## Al4Si2C5 in R-3m, no. 166
GW (G0W0 from r²SCAN) results
calculated band gap: 2.09 eV

## MgIr8Al7 in Pm-3m, no. 221
r2SCAN results
shear modulus: 143 GPa
Young's modulus: 359 GPa

## LiBa2C3F in P4/mbm, no. 127
r2SCAN results
net moment: 0.00 μB/atom

## HfZrAl6 in I4mm, (112) surface
PBEsol results
surface energy: 1.77 J/m2

## orthorhombic ruthenium ditelluride, temperature: 600, bands: hse06, carriers: electrons, doping: 19
AMSET without the carriers' screening of phonons (r²SCAN's bands fitted to HSE06's, with spin-orbit coupling) results
mobility of electrons at 600 K by AMSET: 31 cm²/(V s)
mobility of electrons at 600 K by AMSET along the second-best axis: 32 cm²/(V s)
share of polar phonons in the pure crystal's scattering of electrons at 600 K: 88 %
rate at which polar phonons scatter electrons in the pure crystal at 600 K: 57.1 per ps
mobility with 10¹⁹ electrons per cm³ at 600 K by AMSET: 26 cm²/(V s)
conductivity with 10¹⁹ electrons per cm³ at 600 K by AMSET: 42 S/cm

## LiAuGe2Cl6 in P1, no. 1
r2SCAN results
highest vibration at Γ, without the longitudinal shift: 400 cm⁻¹
scattering efficiency of the strongest Raman line between 120 and 400 cm⁻¹: 186.9 10⁻⁹ per cm and steradian
share of the strongest Raman line between 120 and 400 cm⁻¹ in the spectrum's area: 13 %
scattering efficiency of all the Raman lines between 120 and 400 cm⁻¹, longitudinal ones aside: 836.6 10⁻⁹ per cm and steradian

## TmCoH3 in Cmcm
HSE06 results
remark: 4f levels left out
calculated least direct gap: 0.96 eV

## Rb5AlO4 in P21/c, no. 14
HSE06 results
calculated band gap: 2.92 eV